Computed values

[PBEsol] SrZn2Al5 in Immm, (010) face, film 14.6 angstroms in thickness: WF = 4.0 eV
[LDA] CoGaGe in P4/nmm (remark: doubtful; without LO-TO splitting): maximum zone-center phonon frequency (no LO-TO splitting) = 287 cm^-1
[PBEsol] TiTaNb in I4mm, (100) face, film 8.2 angstroms in thickness: WF = 3.7 eV
[r²SCAN] vacancy-ordered double perovskite rubidium hexabromotitanate(IV), neutral missing rubidium atom, 36-atom host supercell: average displacement of first-nearest-neighbor atoms away from the defect site = 0.021 angstrom, largest displacement magnitude among host-lattice atoms = 0.052 angstrom